Q: What does RPBE ΔSCF on r2SCAN+rVV10 geometries give for a C atom (bonded to H, 2 C and Ru; one of 4 alike) of intact adsorbed tricarbonyl(1,3-cyclohexadiene)ruthenium on bare Cu(111) (coverage 1.14 per nm²) (remark: its lab check passed, but had no case like this; at best metastable, as a reacted form is lower; a charge-transfer final state, so the main line may lie higher)?
A: The C 1s core-electron binding energy (CEBE) from E$_{F}$ on a scale anchored to one measured line is 284.76 eV.

Q: What does r2SCAN ΔSCF on r2SCAN+rVV10 geometries give for a C atom (in C3H6O2; bonded to 2 H and 2 C) of reacted EtCOOH (inserted into a surface Si-Si bond) on hydrogen-passivated Si(100)-2×1 surface with a single H on every dimer atom (0.85 nm⁻² coverage) (remark: other products may be lower)?
A: The C 1s core ionization energy (relative to the vacuum level of the surface with no adsorbate, calibrated using one experimental peak) is 289.71 eV.

Q: What does RPBE ΔSCF on r2SCAN+rVV10 geometries give for a C atom (bonded to F, and to 2 Si and Ni of the surface) of intact adsorbed CF on NiSi(010) (clean surface, Pnma indexing, b = shortest axis) (0.89 nm⁻² coverage) (remark: its lab check passed, but had no case like this; the thin slab distorts; the surface is metastable, as it has a lower form; a bond of the surface opens)?
A: The C 1s core-electron binding energy (CEBE) from E$_{F}$ on a scale anchored to one measured line is 284.30 eV.

Q: What does r2SCAN ΔSCF on r2SCAN+rVV10 geometries give for a C atom (in a molecule with no bond to the surface; bonded to 3 H and Si; one of 3 alike) of intact adsorbed trimethyl(pyrrolidino)silane on amorphous SiO2 with 4.1 OH per nm² (coverage 0.69 per nm²) (remark: its lab check passed, but had no case like this; one small patch, and a learned potential made the glass; the surface is metastable, as it has a lower form; at best metastable, as a reacted form is lower)?
A: The C 1s core ionization energy (relative to the vacuum level of the surface with no adsorbate, calibrated using one experimental peak) is 290.05 eV.

Q: What does r2SCAN ΔSCF on r2SCAN+rVV10 geometries give for a C atom (in C12H14Hf; bonded to 3 H and C; 1.1 Å above the adsorbate-free surface's top heavy atom) of the adsorbed product of the step O-H* + O-Hf(MeCp)2(OMe)* → (O)2Hf(MeCp)2* + MeOH (earlier: Hf(MeCp)2Me(OMe) binds at O-H and loses Me as CH4) on (-111)-oriented monoclinic HfO$_{2}$ after surface hydroxylation (2.3 × 10¹⁴ terminal and 2.3 × 10¹⁴ bridging OH groups/cm²) (0.76 nm⁻² coverage) (remark: its lab check passed, but had no case like this; the product may have lower forms)?
A: The C 1s core ionization energy (relative to the vacuum level of the surface with no adsorbate, calibrated using one experimental peak) is 290.29 eV.

Q: What does PBEsol ΔSCF on r2SCAN+rVV10 geometries give for a C atom (in C3H9Si; bonded to 3 H and Si; one of 3 alike) of the adsorbed product of the step O-H* + SiMe3(NMe2) → O-SiMe3* + HNMe2 on hydroxylated (-111) face of monoclinic-phase ZrO$_{2}$ bearing 4.5 bridging OH groups per square nanometer (0.75 nm⁻² coverage) (remark: its lab check passed, but had no case like this; the product may have lower forms)?
A: The C 1s core ionization energy (relative to the vacuum level of the surface with no adsorbate, calibrated using one experimental peak) is 288.92 eV.

Task: estimate the PBEsol ΔSCF on r2SCAN+rVV10 geometries result for a C atom (in C5H5Mg; bonded to H, 2 C and Mg; one of 5 alike) of the adsorbed product of the step O-H* + MgCp2 → O-Mg(C5H5)* + CpH on hydroxylated α-Al$_{2}$O$_{3}$(0001) termination with 15.3 μ-OH/nm² (0.73 nm⁻² coverage) (remark: its lab check passed, but had no case like this; the product may have lower forms).
Answer: C 1s core ionization energy (relative to the vacuum level of the surface with no adsorbate, calibrated using one experimental peak) 288.25 eV

Task: estimate the PBEsol ΔSCF on r2SCAN+rVV10 geometries result for a C atom (in C14H17Ru; bonded to 3 C and Ru; one of 2 alike) of the adsorbed product of the step Ru(EtCp)2 → C14H17Ru* + H* (Ru(EtCp)2 dissociates at a C-H bond of an ethyl's CH3) on p(2×2)-O/Ir(111) (0.25 ML, fcc hollow) (0.98 nm⁻² coverage) (remark: its lab check passed, but had no case like this; the product may have lower forms).
Answer: C 1s core-electron binding energy (CEBE) from E$_{F}$ on a scale anchored to one measured line 284.25 eV

Q: What does r2SCAN ΔSCF on r2SCAN+rVV10 geometries give for a C atom (in C6H6Mo; bonded to H, 2 C and Mo; one of 6 alike) of reacted Mo(C6H6)2 (split into C6H6Mo (on Mo and O) and C6H6 (with no bond to the surface)) on 0.5 ML O(3-fold hollow)/Mo(110)-(2×1) (0.89 nm⁻² coverage) (remark: its lab check passed, but had no case like this; other products may be lower)?
A: The C 1s core-electron binding energy (CEBE) from E$_{F}$ on a scale anchored to one measured line is 284.66 eV.

Q: What does PBEsol ΔSCF on r2SCAN+rVV10 geometries give for a C atom (in C4MoO4; bonded to O and Mo, and to Rh of the surface) of reacted Mo(CO)6 (split into C4MoO4 (on Rh) and 2 × CO (on Rh)) on pristine Rh(111) (1.01 nm⁻² coverage) (remark: its lab check passed, but had no case like this; other products may be lower)?
A: The C 1s core-electron binding energy (CEBE) from E$_{F}$ on a scale anchored to one measured line is 285.22 eV.

Q: What does RPBE ΔSCF on r2SCAN+rVV10 geometries give for a C atom (in CH4, which has no bond to the surface; bonded to 4 H) of reacted CH3 (turned into CH4 (with H from the slab, with no bond to the surface)) on Ru(0001) slab with H adatoms in threefold fcc sites at full monolayer coverage (0.99 nm⁻² coverage) (remark: other products may be lower)?
A: The C 1s core-electron binding energy (CEBE) from E$_{F}$ on a scale anchored to one measured line is 284.18 eV.

Q: What does HSE06 ΔSCF on r2SCAN+rVV10 geometries give for a C atom (in C2H5; bonded to 2 H and C, and to Si of the surface) of reacted ZnEt2 (split into C2H5Zn (on N and Si) and C2H5 (on Si)) on clean (0001) surface of β-Si$_{3}$N$_{4}$ (0.67 nm⁻² coverage) (remark: its lab check passed, but had no case like this; the surface is metastable, as it has a lower form; other products may be lower)?
A: The C 1s core ionization energy (relative to the vacuum level of the surface with no adsorbate, calibrated using one experimental peak) is 289.02 eV.

Q: What does r2SCAN ΔSCF on r2SCAN+rVV10 geometries give for a C atom (bonded to H and 2 C; one of 2 alike) of gaseous bis(acetylacetonato)tin (Sn(acac)2) (in the isolated-molecule limit)?
A: The vacuum-referenced C 1s core-level binding energy calibrated against one experimental peak is 289.57 eV, the carbon 1s core-electron binding energy shift (ΔCEBE) from C bonded to 4 H in gaseous CH$_{4}$ is -1.27 eV, the C 1s CLS in the initial-state approximation, relative to C bonded to 4 H in an isolated CH$_{4}$ molecule is 0.25 eV and the C 1s core-level shift minus its initial-state part, relative to C bonded to 4 H in gas-phase CH$_{4}$ is -1.52 eV.

Q: What does PBEsol ΔSCF on r2SCAN+rVV10 geometries give for a C atom (bonded to H and 2 C; one of 4 alike) of intact adsorbed benzotriazole on pristine TiN(100) (0.86 nm⁻² coverage) (remark: its lab check passed, but had no case like this)?
A: The C 1s core-electron binding energy (CEBE) from E$_{F}$ on a scale anchored to one measured line is 284.60 eV.

Task: estimate the RPBE ΔSCF on r2SCAN+rVV10 geometries result for a C atom (bonded to O and 2 C) of gaseous 4-methylamino-3-penten-2-one (Hacnac) (in the isolated-molecule limit).
Answer: vacuum-referenced C 1s core-level binding energy calibrated against one experimental peak 291.63 eV and carbon 1s core-electron binding energy shift (ΔCEBE) from C bonded to 4 H in gaseous CH$_{4}$ 0.79 eV